monteponite (cadmium(II) oxide), +2% (110) biaxial strain, out-of-plane dimension fixed | PET-MAD-S 1.6 (machine-learned potential) | energy relative to the unstrained cell: 10.22 meV/atom | mean in-plane stress, positive in tension: 6.020 GPa
YScCu2O4 in P-3m1, -2.4% biaxial strain in the (0001) plane | DFT-PBEsol | energy relative to the unstrained cell: 10.98 meV/atom | mean in-plane stress, positive in tension: -5.230 GPa
Sn2As2Te5 in P-3m1, -1.5% biaxial strain in the (0001) plane, other dimensions held | r2SCAN+rVV10 | energy relative to the unstrained cell: 4.939 meV/atom | mean in-plane stress, positive in tension: -1.802 GPa
Al₆BAs₇ in R3m, rhombohedral, ε_biax = +1.5% in the (0001) plane | PET-OMat-S (machine-learned potential) | energy relative to the unstrained cell: 4.687 meV/atom | mean in-plane stress, positive in tension: 2.197 GPa
Hg3Zn5S6Te2 in P3m1, -1% uniaxial strain along [0001] | DFT-PBEsol | energy relative to the unstrained cell: 0.659 meV/atom | uniaxial stress, positive in tension: -0.892 GPa
Pt3AuPd2Cu6 in I4mm, +3% biaxial strain in the (100) plane, other dimensions held | DFT-r2SCAN | energy relative to the unstrained cell: 27.26 meV/atom | mean in-plane stress, positive in tension: 10.09 GPa
Ni3In2Te2 in C2/m, +1% biaxial strain in the (100) plane | PET-OMAD-S (machine-learned potential) | energy relative to the unstrained cell: 1.122 meV/atom | mean in-plane stress, positive in tension: 0.916 GPa
C₁₀H₁₀Br₂N₂Pd in C2/m, monoclinic, ε_biax = -3% in the (100) plane | r2SCAN+rVV10 | energy relative to the unstrained cell: 1.406 meV/atom | mean in-plane stress, positive in tension: -0.524 GPa
Ag₃HfF₇ in Cm, monoclinic, uniaxially strained by +2.4% along [100] | DFT-r2SCAN | energy relative to the unstrained cell: 0.865 meV/atom | uniaxial stress, positive in tension: 0.833 GPa
layered perovskite strontium pyroniobate in Cmc2₁, orthorhombic, uniaxially strained by -1% along [100] | SevenNet-0 (machine-learned potential) | energy relative to the unstrained cell: 0.803 meV/atom | uniaxial stress, positive in tension: -1.759 GPa
PoBiBr in P3m1, +3% uniaxial strain along [11-20], other dimensions held | optB88-vdW | energy relative to the unstrained cell: 5.210 meV/atom | uniaxial stress, positive in tension: 1.461 GPa
YCr₂Si₂ in I4/mmm, tetragonal, ε_biax = -2% in the (001) plane | PET-OMat-S (machine-learned potential) | energy relative to the unstrained cell: 4.561 meV/atom | mean in-plane stress, positive in tension: -2.387 GPa
C₄H₄N₈O₂ in P2₁/c, monoclinic, +2.4% uniaxial deformation along [001], cell otherwise fixed | r2SCAN+D3(BJ) | energy relative to the unstrained cell: 0.565 meV/atom | uniaxial stress, positive in tension: 0.723 GPa
C₂N₄O₄S₃ in C2/c, monoclinic, ε_biax = -3% in the (001) plane | rVV10 | energy relative to the unstrained cell: 3.020 meV/atom | mean in-plane stress, positive in tension: -1.198 GPa
ordered Cs₀.₅Na₀.₅Br in P4/nmm, tetragonal, ε_biax = +0.75% in the (001) plane | DFT-PBEsol | energy relative to the unstrained cell: 0.388 meV/atom | mean in-plane stress, positive in tension: 0.239 GPa
Sb₈S₉ in R3̄m, rhombohedral, uniaxially strained by -0.8% along [11̄00] | r2SCAN+D3(BJ) | energy relative to the unstrained cell: 0.254 meV/atom | uniaxial stress, positive in tension: -0.497 GPa
HfNiGa in P-62m, +3% uniaxial strain along [0001] | MACE-MPA-0 (machine-learned potential) | energy relative to the unstrained cell: 2.488 meV/atom | uniaxial stress, positive in tension: 1.603 GPa
γ-Si3N4 in Fd-3m, -1.5% biaxial strain in the (111) plane | MACE-MPA-0 (machine-learned potential) | energy relative to the unstrained cell: 10.48 meV/atom | mean in-plane stress, positive in tension: -13.34 GPa
B₂PAs in P3m1, trigonal, ε_biax = +2.4% in the (0001) plane | GFN1-xTB (tight binding) | energy relative to the unstrained cell: 17.74 meV/atom | mean in-plane stress, positive in tension: 8.968 GPa
Ba₂Au₂Zn in C2/m, monoclinic, ε_biax = -0.8% in the (001) plane | PET-OMAD-S (machine-learned potential) | energy relative to the unstrained cell: 0.641 meV/atom | mean in-plane stress, positive in tension: -0.446 GPa
NbRh₅ in Cmmm, orthorhombic, ε_biax = -1.6% in the (010) plane | MACE-MPA-0 (machine-learned potential) | energy relative to the unstrained cell: 9.427 meV/atom | mean in-plane stress, positive in tension: -6.596 GPa
Cr2FeGaN in P4/mmm, +1.2% biaxial strain in the (001) plane | rMS-RPBEl (remark: doubtful) | energy relative to the unstrained cell: 4.400 meV/atom | mean in-plane stress, positive in tension: 5.005 GPa
alpha-tungstic oxide in P4/ncc, tetragonal, uniaxially strained by +3.6% along [100] | DFT-PBEsol | energy relative to the unstrained cell: 12.07 meV/atom | uniaxial stress, positive in tension: 7.958 GPa
CH₃F₂NOS in P1̄, triclinic, ε_biax = -1% in the (100) plane | rVV10 | energy relative to the unstrained cell: 0.130 meV/atom | mean in-plane stress, positive in tension: -0.168 GPa